1. MoSSe (Cm), neutral Mo vacancy (site 2 of 3), 27-atom cell: PBE+D3(BJ) average outward displacement of the defect's nearest neighbors -0.022 angstrom, largest host-atom relaxation distance 0.241 angstrom
2. K4NaAgCl6 (No. 65): HSE06@PBE calculated E_gap 4.28 eV
3. D024 HfPd3, point defect Va_{Hf}^0 (site 1 of 2), 32-atom simulation cell: r2SCAN meta-GGA average outward displacement of the defect's nearest neighbors -0.017 angstrom, largest host-atom relaxation distance 0.166 angstrom
4. CoAgAl2 (110) (No. 123), film thickness 4.0 Å: DFT (PBEsol) (remark: doubtful) spin polarization around the Fermi energy -11.05 %
5. SnGeSi (No. 156), point defect As_{Ge} (next to 1 Ge and 3 Sn), 1 of 8 replaced: PET-MAD-S 1.6 (machine-learned potential) energy of substitution -0.10 eV
6. orthorhombic dicalcium silicide (No. 62), point defect Va_{Ca}^0 (3-fold site), 24-atom simulation cell: DFT-LDA (remark: doubtful: the moment doesn't fit the electron count, so bands are partly filled on this k-mesh) calculated maximum gap around the Fermi energy 0.383 eV, calculated energy separation between the highest filled and lowest empty states 0.000 eV [experimental value: undoped Ca2Si (Pnma): band gap = 0.9 eV (298 K)]
7. ordered MgSn0.5Ge0.5O3 (No. 146): DFT-LDA calculated E_gap 2.26 eV
8. NiPt (100) (No. 12), film thickness 13.1 Å: DFT (PBEsol) electron work function 5.37 eV